DFT results

crystal & symmetry & system & method & remark & result \\
\hline
ordered Sc0.5In0.5N & P1 & Sc(i)^{0}, 24-atom cell & HSE06 & - & calculated largest Eg near the Fermi energy 1.904 eV; calculated gap between the highest occupied and lowest unoccupied levels 0.000 eV \\
Rb2Ba3Cu2Sb2S10 & P-1 & Cl substituting for S (next to 1 Sb), 1 in 20 & HISS & - & calculated gap between the highest occupied and lowest unoccupied levels 1.409 eV; net spin magnetic moment per cell 1 μ_B; largest local magnetic moment (spin contribution) 0.402 μ_B \\
Zr5GaSn2 & C2/c & Vac(Zr)^{0} (6-fold site), 32-atom cell, from the pure elements & PBEsol & - & E_f 2.40 eV \\
Br4I3Cl & Imm2 & - & PBEsol+D3(BJ) & - & harmonic mean of the directional hole effective masses 1.314 m_e \\
ZrGeSSe3 & Cmc2_1 & Ta(Zr), 1 in 6 & TM & doubtful: the moment doesn't fit the electron count, so bands are partly filled on this k-mesh & net spin magnetic moment per cell 0.545 μ_B; largest local magnetic moment (spin contribution) 0.255 μ_B \\
ordered In0.6Ga0.4P0.4Sb0.6(11-20) surface & R3m & 4.3 Å film & LDA & - & IP 5.17 eV \\
Ta8W & I4/mmm & - & HSE06 & - & DOS within ~0.2 eV of EF 0.936 states/eV per atom \\
TaRu3Ge2 & - & (101) film, about 11 Å thick (on the ordered crystal's own axes), with Pt for the outermost Ru & PBEsol & - & average nearest-neighbour interatomic distance 2.549 Å; vertical height h between the lowest and highest atoms 10.63 Å; shortest interatomic distance between a substituted site and the remainder of the film 2.530 Å \\